| Formula | Symmetry | System | Method | Remark | Result |
|---|---|---|---|---|---|
| Fe3B7O13Cl | R3c | neutral B vacancy (site 3 of 3), 48-atom cell, from the pure elements | HSE06 | doubtful: it includes the strain energy of another functional's geometry | formation energy 7.33 eV |
| LaAuGa2 | Cmcm | - | r²SCAN | - | lattice constant a 4.731 Å; lattice constant b 10.57 Å; lattice constant c 6.708 Å; density 9.414 g/cm³; mean distance to the nearest neighbour 2.790 Å; mean distance from Au to its 11 nearest neighbours 3.046 Å |
| NiSn2 | I4/mcm | - | MACE-MPA-0 (machine-learned potential) | - | volume 19.4 Å³/atom |
| rhombohedral Cu₂YMg₂Ge₂ (11-20) surface | No. 166 | slab thickness = 8.4 Å | GGA-PBEsol | - | calculated band gap 0.00 eV |
| tetragonal Zr₂MgAs₂ (100) surface | No. 127 | slab thickness = 14.6 Å | HSE06 | - | work function 4.11 eV |
| triclinic ZnAs₂F₁₂ | No. 2 | nanosheet, 1L | SCAN+rVV10 | - | electron affinity 6.09 eV |
| monoclinic Mo₂Sb₃ | No. 12 | Bi_Sb center (site 3 of 3), 1-in-18 replacement | r2SCAN+rVV10 | doubtful: the average over energy may be far from the value at the Fermi level itself, and can even change the other way | density of states within about 0.4 eV of the Fermi level 0.450 states/eV per atom |
| hexagonal Nb₄B₂SnAs | No. 187 | - | MACE-MPA-0 (machine-learned potential) | - | shear modulus (Hill average) 103.9 GPa; Young's modulus (Hill average) 263.9 GPa; elastic constant C11 290.0 GPa; elastic constant C12 100.1 GPa; elastic constant C13 156.3 GPa; elastic constant C33 344.4 GPa |